Calculated properties

InGaSSe in Cm
functional: PBE+D3(BJ)
heat of formation: -0.5 eV/atom